wurtzite ZnO, substitutional cobalt impurity at the zinc site (CoZn), +1 charge state with 4 unpaired e⁻ by HSE06 → distance from Co to O (the 3 nearest O) 1.88 Å, stretching force constant between Co and O (the 3 nearest O) 8.5 eV/Å², distance from Co to O (the 4th nearest O) 1.89 Å, stretching force constant between Co and O (the 4th nearest O) 8.2 eV/Å²